Computed values

ZnInGaO4 (R3m, #160), point defect Ce_Ga, ordered approximant, +1 charged defect, excl. free-carrier scattering, directional avg. | PBEsol (partly with r²SCAN force constants) + T-matrix and Boltzmann transport (remark: the same calculation in r2SCAN missed its lab check on dopants that give free carriers; the defect's scattering is probably a little low; the real, disordered material conducts heat much less well) | threshold defect concentration (lowering the lattice thermal conductivity at 300 K by 10%): 3.5e+19 cm⁻³ | threshold defect concentration (lowering the lattice thermal conductivity at 300 K by 50%): 8.7e+20 cm⁻³
cubic BN, point defect Co_B, neutral charge state, spin magnetic moment 2 μB | HSE06 (partly with r²SCAN force constants) + T-matrix and Boltzmann transport (remark: the same calculation in r2SCAN missed its lab check; leaves out scattering by the defect's spin or reorientation; rough, as its electronic state depends on the k-points; the force constants are rough) | threshold defect concentration (lowering the lattice thermal conductivity at 300 K by 10%): 1.8e+18 cm⁻³ | threshold defect concentration (lowering the lattice thermal conductivity at 300 K by 50%): 3.2e+19 cm⁻³